Compound, Space group, Case, Functional, Result
monoclinic Cd3PI3, "Pm, #6", "Ag substituting for Cd (site 2 of 3), substituted fraction x = 1/12", RS-DDH, calculated width of the largest electronic gap close to EF 1.254 eV; calculated energy separation between the highest filled and lowest empty states 1.237 eV; total spin magnetic moment of the cell 1 μB; largest atomic spin magnetic moment 0.407 μB
tetragonal CoCu2Br4, "I-42m, #121", -, r2SCAN+rVV10, largest atomic spin magnetic moment 2.463 μB
Hf2InN, R3m, "neutral N interstitial, 28-atom cell, from the pure elements", PBEsol, defect formation energy 0.14 eV
monoclinic HfCu2S3, "P21/m, #11", "(010)-oriented surface, slab thickness = 7.3 Å", HISS, electron affinity χ 3.58 eV